Computed values

crystal & symmetry & theory & result \\
\hline
Sr2NpO4 & Pbam & r2SCAN+U & mean Bader basin volume (Sr) 17.0 Å³; mean Bader basin volume (Np) 17.0 Å³; mean Bader basin volume (O) 15.9 Å³ \\
PtBaGe & Pnma & r²SCAN & mean Bader basin volume (Ba) 28.3 Å³; mean Bader basin volume (Pt) 27.1 Å³; mean Bader basin volume (Ge) 26.8 Å³ \\
AsHSe2 & P-1 & r2SCAN+rVV10 & mean Bader basin volume (As) 20.2 Å³; mean Bader basin volume (H) 7.2 Å³; mean Bader basin volume (Se) 30.6 Å³ \\
PaGa₂Br₆ & R3̄ & r2SCAN+rVV10 & mean Bader basin volume (Ga) 27.0 Å³; mean Bader basin volume (Pa) 20.5 Å³; mean Bader basin volume (Br) 38.8 Å³ \\
BaPtAs₂O₈ & P3̄ & r²SCAN & mean Bader basin volume (Ba) 24.8 Å³; mean Bader basin volume (Pt) 12.1 Å³; mean Bader basin volume (As) 7.9 Å³; mean Bader basin volume (O) 14.4 Å³ \\
Cu₃RhCa₃ & C2/m & r²SCAN & mean Bader basin volume (Ca) 15.2 Å³; mean Bader basin volume (Rh) 26.4 Å³; mean Bader basin volume (Cu) 25.7 Å³ \\
C₆H₁₆I₄N₂Pb & P2₁/c & r2SCAN+rVV10 & mean Bader basin volume (N) 13.4 Å³; mean Bader basin volume (H) 5.5 Å³; mean Bader basin volume (Pb) 26.8 Å³; mean Bader basin volume (C) 10.6 Å³; mean Bader basin volume (I) 53.5 Å³ \\
C₂₆H₃₂N₄O₈Zn & P1̄ & r2SCAN+rVV10 & mean Bader basin volume (N) 10.2 Å³; mean Bader basin volume (H) 5.6 Å³; mean Bader basin volume (Zn) 9.2 Å³; mean Bader basin volume (C) 8.6 Å³; mean Bader basin volume (O) 16.6 Å³ \\
Al₃Mo₂Nb₄C₃ & C2/c & r²SCAN & mean Bader basin volume (Nb) 14.4 Å³; mean Bader basin volume (Mo) 16.6 Å³; mean Bader basin volume (Al) 15.8 Å³; mean Bader basin volume (C) 10.2 Å³ \\
Mg₃NaSi₄O₁₁F & C2 & r²SCAN & mean Bader basin volume (Na) 8.9 Å³; mean Bader basin volume (Mg) 4.7 Å³; mean Bader basin volume (Si) 2.8 Å³; mean Bader basin volume (O) 15.8 Å³; mean Bader basin volume (F) 15.1 Å³ \\
NbYCa₂O₆ & P2₁/c & r²SCAN & mean Bader basin volume (Ca) 11.9 Å³; mean Bader basin volume (Y) 12.1 Å³; mean Bader basin volume (Nb) 8.8 Å³; mean Bader basin volume (O) 14.3 Å³ \\
Sr2Pd4Ga3Ge & P-4m2 & r²SCAN & mean Bader basin volume (Sr) 18.3 Å³; mean Bader basin volume (Pd) 22.9 Å³; mean Bader basin volume (Ga) 17.0 Å³; mean Bader basin volume (Ge) 19.6 Å³ \\
EuAl₂O₇B₂ & R32 & r²SCAN & mean Bader basin volume (Eu) 18.6 Å³; mean Bader basin volume (Al) 3.6 Å³; mean Bader basin volume (B) 1.6 Å³; mean Bader basin volume (O) 18.0 Å³ \\
IrAl4Ge & I41/amd & r²SCAN & mean Bader basin volume (Ir) 42.1 Å³; mean Bader basin volume (Al) 7.7 Å³; mean Bader basin volume (Ge) 32.9 Å³ \\
GaInCa₂F₈ & P2/m & r²SCAN & mean Bader basin volume (Ca) 12.6 Å³; mean Bader basin volume (In) 26.6 Å³; mean Bader basin volume (Ga) 6.6 Å³; mean Bader basin volume (F) 15.8 Å³ \\
AlMg₃La₄ & R3̄m & r²SCAN & mean Bader basin volume (La) 30.6 Å³; mean Bader basin volume (Mg) 27.6 Å³; mean Bader basin volume (Al) 37.8 Å³ \\